Calculated properties

Within binary-encounter-Bethe (BEB) theory on Hartree-Fock orbitals with an ωB97M-V threshold, gaseous AuMe(C2H4) (name: (ethylene)(methyl)gold) (remark: not checked against measurements; Hartree-Fock's electronic state may differ from DFT's) is found to have a total electron-impact ionization cross section at 10 eV of 0.253 Å², a total electron-impact ionization cross section at 12 eV of 0.733 Å², a total electron-impact ionization cross section at 15 eV of 2.23 Å², a total electron-impact ionization cross section at 20 eV of 5.28 Å², a total electron-impact ionization cross section at 30 eV of 9.66 Å² and a total electron-impact ionization cross section at 50 eV of 13.3 Å².
Within binary-encounter-Bethe (BEB) theory on Hartree-Fock orbitals with an ωB97M-V threshold, gaseous SnFI (name: fluoroiodotin) (remark: not checked against measurements) is found to have a total electron-impact ionization cross section at 10 eV of 0.0946 Å², a total electron-impact ionization cross section at 12 eV of 1.13 Å², a total electron-impact ionization cross section at 15 eV of 2.81 Å², a total electron-impact ionization cross section at 20 eV of 5.19 Å², a total electron-impact ionization cross section at 30 eV of 7.99 Å² and a total electron-impact ionization cross section at 50 eV of 9.68 Å².
gaseous CrBr (name: chromium monobromide) was studied in binary-encounter-Bethe (BEB) theory on Hartree-Fock orbitals with an ωB97M-V threshold (remark: not checked against measurements; Hartree-Fock's electronic state may differ from DFT's), where its total electron-impact ionization cross section at 10 eV equals 0.248 Å², its total electron-impact ionization cross section at 12 eV equals 1.04 Å², its total electron-impact ionization cross section at 15 eV equals 2.59 Å², its total electron-impact ionization cross section at 20 eV equals 4.61 Å², its total electron-impact ionization cross section at 30 eV equals 6.77 Å² and its total electron-impact ionization cross section at 50 eV equals 8.06 Å².
Within binary-encounter-Bethe (BEB) theory on Hartree-Fock orbitals with an ωB97M-V threshold, gaseous SiH2ClI (name: chloroiodosilane) (remark: not checked against measurements) is found to have a total electron-impact ionization cross section at 10 eV of 0.0413 Å², a total electron-impact ionization cross section at 12 eV of 0.881 Å², a total electron-impact ionization cross section at 15 eV of 2.61 Å², a total electron-impact ionization cross section at 20 eV of 5.72 Å², a total electron-impact ionization cross section at 30 eV of 9.49 Å² and a total electron-impact ionization cross section at 50 eV of 11.9 Å².
gaseous RuCpCl(CO) (name: carbonylchloro(cyclopentadienyl)ruthenium) was studied in binary-encounter-Bethe (BEB) theory on Hartree-Fock orbitals with an ωB97M-V threshold (remark: not checked against measurements; Hartree-Fock's electronic state may differ from DFT's), where its total electron-impact ionization cross section at 10 eV equals 0.321 Å², its total electron-impact ionization cross section at 12 eV equals 1.21 Å², its total electron-impact ionization cross section at 15 eV equals 3.31 Å², its total electron-impact ionization cross section at 20 eV equals 7.30 Å², its total electron-impact ionization cross section at 30 eV equals 13.6 Å² and its total electron-impact ionization cross section at 50 eV equals 19.2 Å².
gaseous TaFCl (name: chlorofluorotantalum) was studied in binary-encounter-Bethe (BEB) theory on Hartree-Fock orbitals with an ωB97M-V threshold (remark: not checked against measurements; Hartree-Fock's electronic state may differ from DFT's; a ground state's spin is unsure), where its total electron-impact ionization cross section at 10 eV equals 0.274 Å², its total electron-impact ionization cross section at 12 eV equals 0.787 Å², its total electron-impact ionization cross section at 15 eV equals 1.89 Å², its total electron-impact ionization cross section at 20 eV equals 3.87 Å², its total electron-impact ionization cross section at 30 eV equals 6.45 Å² and its total electron-impact ionization cross section at 50 eV equals 8.39 Å².
gaseous SnMe3(OSiH3) (name: trimethyl(siloxo)tin) was studied in binary-encounter-Bethe (BEB) theory on Hartree-Fock orbitals with an ωB97M-V threshold (remark: not checked against measurements), where its total electron-impact ionization cross section at 10 eV equals 0.0299 Å², its total electron-impact ionization cross section at 12 eV equals 0.453 Å², its total electron-impact ionization cross section at 15 eV equals 1.91 Å², its total electron-impact ionization cross section at 20 eV equals 6.07 Å², its total electron-impact ionization cross section at 30 eV equals 12.0 Å² and its total electron-impact ionization cross section at 50 eV equals 16.7 Å².
gaseous GaBr3(PMe3) (name: tribromo(trimethylphosphine)gallium) was studied in binary-encounter-Bethe (BEB) theory on Hartree-Fock orbitals with an ωB97M-V threshold (remark: not checked against measurements), where its total electron-impact ionization cross section at 10 eV equals 0.0862 Å², its total electron-impact ionization cross section at 12 eV equals 1.32 Å², its total electron-impact ionization cross section at 15 eV equals 4.78 Å², its total electron-impact ionization cross section at 20 eV equals 10.8 Å², its total electron-impact ionization cross section at 30 eV equals 18.9 Å² and its total electron-impact ionization cross section at 50 eV equals 25.0 Å².
gaseous Sb2 (name: diantimony) was studied in binary-encounter-Bethe (BEB) theory on Hartree-Fock orbitals with an ωB97M-V threshold (remark: not checked against measurements), where its total electron-impact ionization cross section at 10 eV equals 1.51 Å², its total electron-impact ionization cross section at 12 eV equals 3.48 Å², its total electron-impact ionization cross section at 15 eV equals 5.74 Å², its total electron-impact ionization cross section at 20 eV equals 8.36 Å², its total electron-impact ionization cross section at 30 eV equals 10.7 Å² and its total electron-impact ionization cross section at 50 eV equals 11.3 Å².
gaseous AsOI2 (name: diiodooxoarsenic) was studied in binary-encounter-Bethe (BEB) theory on Hartree-Fock orbitals with an ωB97M-V threshold (remark: not checked against measurements), where its total electron-impact ionization cross section at 10 eV equals 0.0737 Å², its total electron-impact ionization cross section at 12 eV equals 1.07 Å², its total electron-impact ionization cross section at 15 eV equals 3.57 Å², its total electron-impact ionization cross section at 20 eV equals 7.09 Å², its total electron-impact ionization cross section at 30 eV equals 11.3 Å² and its total electron-impact ionization cross section at 50 eV equals 14.0 Å².
gaseous GeClI3 (name: chlorotriiodogermane) was studied in binary-encounter-Bethe (BEB) theory on Hartree-Fock orbitals with an ωB97M-V threshold (remark: not checked against measurements), where its total electron-impact ionization cross section at 10 eV equals 0.0601 Å², its total electron-impact ionization cross section at 12 eV equals 1.44 Å², its total electron-impact ionization cross section at 15 eV equals 5.09 Å², its total electron-impact ionization cross section at 20 eV equals 10.6 Å², its total electron-impact ionization cross section at 30 eV equals 16.8 Å² and its total electron-impact ionization cross section at 50 eV equals 20.5 Å².
Within binary-encounter-Bethe (BEB) theory on Hartree-Fock orbitals with an ωB97M-V threshold, gaseous VMe3 (name: trimethylvanadium) (remark: not checked against measurements; Hartree-Fock's electronic state may differ from DFT's) is found to have a total electron-impact ionization cross section at 10 eV of 0.402 Å², a total electron-impact ionization cross section at 12 eV of 0.995 Å², a total electron-impact ionization cross section at 15 eV of 2.36 Å², a total electron-impact ionization cross section at 20 eV of 5.53 Å², a total electron-impact ionization cross section at 30 eV of 9.66 Å² and a total electron-impact ionization cross section at 50 eV of 12.8 Å².